Computed values

[PET-MAD-S 1.6 (machine-learned potential)] Ga₂Sb₃P₃As₂ (Imm2): bulk modulus = 30 GPa